Computed values

Crystal & Space group & Case & Functional & Remark & Substitution energy [eV] \\
\hline
Ni5SiAs & P4/mmm & P substituting for As, 1 in 4 & HSE & doubtful: it includes the strain energy of another functional's geometry & -0.82 \\